Within r2SCAN+rVV10, Ba4Bi3HgO12 (#88) is found to have a computed band gap of 0.1 eV.
dolomite-type BaTi(BO3)2 (R-3) was studied in r2SCANh, where its computed band gap equals 3.9 eV.
Within DD-r2SCANH with spin-orbit coupling, Li2ZnI4 (#227) is found to have a computed band gap of 3.7 eV.
Within HSE06, K2SrBeI4Br2 (#36) is found to have a computed band gap of 4.8 eV.
K2Sb4S7 (#15) was studied in HSE06, where its computed band gap equals 2.1 eV.
Zr3Pt3Sb4 (I-43d) was studied in HSE06, where its computed band gap equals 1.1 eV.
Within r2SCAN, Ga (#194) is found to have a computed band gap of 0.0 eV. When Ga (phase not stated) is measured, the band gap is 0 eV (a metal, no gap).
NiAs-type VTe (P63/mmc) was studied in r2SCANh, where its computed band gap equals 1.4 eV.